| crystal | space group | system | theory | magnetic moment on the V atom [μB] |
|---|---|---|---|---|
| Nb4N3 | I4/mmm | V on Nb's site, the lowest of the inequivalent sites | optB86b-vdW on r²SCAN geometries | 0 |